Compound & System & Theory & Remark & Integrated absorption intensity A gained per cell, as for one IR line of equal height [km/mol] \\
\hline
α-cristobalite SiO2(101) with 4.9 single silanols per nm² & gain peak (mostly the B-O stretch of O bonded to B and Si) in the infrared difference spectrum (after less before, reacting groups only, field normal to the surface, 20 cm-1 line width) of the step B-O-H* + HfCl4 → B-O-HfCl3* + HCl (earlier: BCl3 binds at O-H and loses Cl as HCl, then H2O replaces the grafted group's Cl with OH, releasing HCl (twice)), 1.6 nm² cell & r2SCAN+rVV10 & not checked against measurements; the product may have lower forms & 360 \\
H-terminated Si(001)-(2×1) & gain peak (mostly the Si-H stretch of SiH bonded to three Si) in the infrared difference spectrum (after less before, reacting groups only, field normal to the surface, 20 cm-1 line width) of the step BH3(g) + H* → BH2* + H2(g) (at a surface Ge atom next to Si), 2.4 nm² surface cell & r2SCAN+rVV10 & not checked against measurements; the product may have lower forms & 11 \\